Calculated properties

monoclinic ThCs$_2$Cl$_4$Br$_2$ (space group C2/m)
functional: SevenNet-0+D3(BJ) (machine-learned potential)
volume: 35.1 Å³ per atom

Mn2FeAl (space group P4/mmm)
functional: AM05
net moment: 1.36 μB per atom

tetragonal RhV$_8$ (space group I4/mmm), +1.2% [001] uniaxial strain
functional: r2SCAN meta-GGA
lattice constant a: 8.882 Å
lattice constant c: 3.024 Å
density: 7.106 g/cm³
mean distance to the nearest neighbour: 2.561 Å
shortest distance from Rh to its first shell of neighbours: 2.608 Å
longest distance from Rh to its first shell of neighbours: 2.608 Å

rhombohedral Ca3SiO5 (space group R3m), +1% uniaxial strain along [0001], other dimensions held
functional: M06-2X
computed band gap: 7.08 eV

monoclinic TlCsSe (space group C2/m)
functional: r²SCAN+D4
remark: doubtful: it includes the strain energy of another functional's geometry
energy of formation: -0.90 eV per atom

rhombohedral Al$_4$ZnAs$_4$S (space group R3m), (0001) in-plane biaxial strain of +2.4%
functional: GGA-PBEsol
computed smallest direct gap: 1.272 eV

rhombohedral ordered Mg$_{0.2}$Zn$_{0.8}$Se$_{0.6}$Te$_{0.4}$ (space group R3m), (0001) in-plane biaxial strain of -2%
functional: DFT-LDA
energy relative to the unstrained cell: 7.255 meV/atom
mean in-plane stress, positive in tension: -2.403 GPa

rhombohedral ZnSnSe$_2$ (space group R3m)
functional: DFT-LDA
remark: without LO-TO splitting
top optical phonon: 251 cm⁻¹

trigonal ordered Ga$_{0.5}$Al$_{1.5}$NP (space group P3m1), (0001) in-plane biaxial strain of +4.5%
functional: vdW-DF2
lowest optical phonon at the zone centre (negative if imaginary): 91.92 cm⁻¹

monoclinic YLa$_2$F$_3$At$_6$ (space group Cm)
functional: HSE06+D3(BJ)
computed band gap: 2.87 eV

MoRu (space group Pm-3m)
functional: DFT-LDA
remark: doubtful
net moment: 0.00 μB per atom

hexagonal Au$_3$Nb$_4$ (space group P6/mmm), in the Nb$_4$Cu$_3$ lattice
functional: GGA-PBEsol
remark: doubtful
density of states within about 0.2 eV of the Fermi level: 0.705 states/eV per atom